DFT results

BaCoGa4 (Pmma), neutral Ga-on-Co antisite, 24-atom cell; DFT-r2SCAN; average outward displacement of the defect's nearest neighbors 0.123 Å; maximum host-atom displacement 0.237 Å
Sc3HfAl8 intermetallic (R3m), Mg-for-Sc substitution (MgSc) (next to 12 Al, 1 Hf and 3 Sc), substituted fraction x = 1/12; DFT-r2SCAN; cell length a 5.315 Å; c-axis lattice parameter 26.08 Å; avg. dopant–NN distance (16 neighbors) 3.173 Å; volume change per atom 0.052 %
WFeIr2 (I4/mmm), (100) surface, 3.8 Å film; DFT-PBEsol; D(E) averaged from about 0.2 eV below to about 0.2 eV above EF 1.250 states/eV per atom; degree of spin polarisation around EF -3.11 %; maximum atom-resolved spin moment 2.529 Bohr magnetons
Ca2AgZn4Ge3 (P-4m2), neutral Ge vacancy (4-fold site), 30-atom cell; BEEF-vdW (remark: doubtful: the cell's symmetry or starting geometry may have kept it from a lower structure); D(E) averaged from about 0.4 eV below to about 0.4 eV above EF 0.352 states/eV per atom
TaNb7N5 (Amm2), neutral Nb vacancy (site 4 of 4), 26-atom cell; BEEF-vdW; D(E) averaged from about 0.4 eV below to about 0.4 eV above EF 0.480 states/eV per atom
Al2AsBi (I-42d), (110) surface, 6.4 Å film; HSE12+SOC (remark: doubtful: it includes the strain energy of another functional's geometry); surface energy 0.6 J m-2
ordered CdS0.2Se0.2Te0.6 (P1), In-for-Cd substitution (InCd) (next to 1 S, 2 Se and 1 Te), substituted fraction x = 1/15; WC (remark: doubtful: it includes the strain energy of another functional's geometry); ΔE_sub 0.7 eV
Rh2B (Pnma), (010) surface, 5.7 Å film; DFT-r2SCAN; surface energy 2.0 J m-2